rev-vdW-DF2 run on RhCl(CO)2 adsorbed on Rh(211) precovered with 7.5 CO per nm², 1.07 nm² cell finished: shortest bond from adsorbate Rh to surface Rh = 2.62 Å, shortest C–Rh bond length between adsorbate and surface = 2.03 Å, shortest Cl–Rh bond length between adsorbate and surface = 2.37 Å, maximum Rh–C bond distance in the adsorbate = 2.36 Å, maximum C–O bond distance in the adsorbate = 1.17 Å, Rh–Cl bond length in the adsorbate = 2.43 Å